{"compound": "PbF4 (lead(IV) fluoride)", "space_group": "I4/mmm, No. 139", "method": "G0W0 from r2SCAN (with r2SCAN's spin-orbit coupling added)", "calculated smallest direct gap from G0W0 with spin-orbit coupling [eV]": 5.40, "calculated difference between the direct and fundamental band gaps (G0W0+SOC) [eV]": 0.42}
{"compound": "LuOCl", "space_group": "R-3m", "method": "G0W0 from r2SCAN (with r2SCAN's spin-orbit coupling added)", "calculated smallest direct gap from G0W0 with spin-orbit coupling [eV]": 7.04, "calculated difference between the direct and fundamental band gaps (G0W0+SOC) [eV]": 0.14}
{"compound": "La4O4Se3", "space_group": "C2/m, No. 12", "method": "G0W0 from r2SCAN (with r2SCAN's spin-orbit coupling added)", "calculated smallest direct gap from G0W0 with spin-orbit coupling [eV]": 2.24, "calculated difference between the direct and fundamental band gaps (G0W0+SOC) [eV]": 0.13}
{"compound": "scheelite-type lutetium orthoarsenate", "method": "G0W0 from r2SCAN (with r2SCAN's spin-orbit coupling added)", "calculated smallest direct gap from G0W0 with spin-orbit coupling [eV]": 6.73, "calculated difference between the direct and fundamental band gaps (G0W0+SOC) [eV]": 0.00}
{"compound": "BiCdO2I", "space_group": "Amm2", "method": "G0W0 from r2SCAN (with r2SCAN's spin-orbit coupling added)", "calculated smallest direct gap from G0W0 with spin-orbit coupling [eV]": 2.90, "calculated difference between the direct and fundamental band gaps (G0W0+SOC) [eV]": 0.11}
{"compound": "BaPb2Cl6", "space_group": "P3, No. 143", "method": "G0W0 from r2SCAN (with r2SCAN's spin-orbit coupling added)", "calculated smallest direct gap from G0W0 with spin-orbit coupling [eV]": 5.02, "calculated difference between the direct and fundamental band gaps (G0W0+SOC) [eV]": 0.00}
{"compound": "cotunnite-type lead dibromide", "method": "G0W0 from r2SCAN (with r2SCAN's spin-orbit coupling added)", "calculated smallest direct gap from G0W0 with spin-orbit coupling [eV]": 4.09, "calculated difference between the direct and fundamental band gaps (G0W0+SOC) [eV]": 0.12}
{"compound": "BaCaMgAs2", "space_group": "Cmc21, No. 36", "method": "G0W0 from r2SCAN (with r2SCAN's spin-orbit coupling added)", "calculated smallest direct gap from G0W0 with spin-orbit coupling [eV]": 1.88, "calculated difference between the direct and fundamental band gaps (G0W0+SOC) [eV]": 0.26}